r2SCAN+rVV10 predicts that a tetragonal MoSi2 (001)/B2 LiTl (100) junction has a work of separation of 1.65 J/m², a shortest distance across of 2.42 Å and a contact potential of 1.85 eV.
r2SCAN+rVV10 predicts that a hexagonal SrAg5 (0001)/tetragonal InGaP2 (100) [zincblende (110)] junction (remark: this method failed a lab check: work of separation) has a work of separation of 1.37 J/m².
r2SCAN+rVV10 gives P-4m2 InGaAs2(112) [zincblende (110)] on P-3m1 CaMg2N2(10-11) a work of separation of 0.61 J/m², a shortest distance across of 2.02 Å and an interface dipole of 1.61 eV.
r2SCAN+rVV10 predicts that an anti-ThCr2Si2-type La2BiO2 (101)/tetragonal W2B (001) junction has a work of separation of 2.32 J/m², a shortest distance across of 1.96 Å and a contact potential of -1.89 eV.
r2SCAN+rVV10 predicts that a monoclinic Ta2O5 (100)/foordite SnNb2O6 (100) junction has a work of separation of 0.50 J/m², a shortest distance across of 2.55 Å and an interface dipole of 0.44 eV.
r2SCAN+rVV10 gives a cubic Cs2SnCl6 (110)/monoclinic Lu2WO6 (001) junction a work of separation of 0.52 J/m², a shortest distance across of 2.64 Å and an interface dipole of -0.98 eV.
r2SCAN+rVV10 predicts that a TaN (10-11) (P-62m)/cubic HfO2 (110) junction (remark: this method failed a lab check: work of separation) has a work of separation of 2.01 J/m².
r2SCAN+rVV10 predicts that a cubic TaN (100)/tetragonal BaAu2O4 (101) junction (remark: this method failed a lab check: work of separation) has a work of separation of 3.06 J/m².
r2SCAN+rVV10 predicts that Ba (110) deposited on V-terminated VB2 (0001) has a work of separation of 2.03 J/m², a work of adhesion (at most twice the metal's surface energy) of 0.80 J/m², a contact angle of 0 degrees and a spacing of 2.84 Å.
r2SCAN+rVV10 gives Pm-3m CoGa(111) on P-6m2 InSe(0001) (remark: this method failed a lab check: work of separation) a work of separation of 1.40 J/m².
r2SCAN+rVV10 predicts that Pm-3m LaB6(111) on Cmcm Ca3VN3(010) (remark: this method failed a lab check: work of separation) has a work of separation of 0.97 J/m².
r2SCAN+rVV10 predicts that a rhombohedral RbSmS2 (0001)/ε-GaSe (0001) junction has a work of separation of 0.15 J/m², a shortest distance across of 3.38 Å and an interface dipole of -1.44 eV.